First-principles data

CdZnSeTe (space group I212121), neutral Te vacancy (site 2 of 2), 32-atom cell; optB88-vdW; calculated maximum bandgap in the neighbourhood of the Fermi energy: 0.968 eV; calculated highest occupied to lowest unoccupied eigenvalue gap: 0.968 eV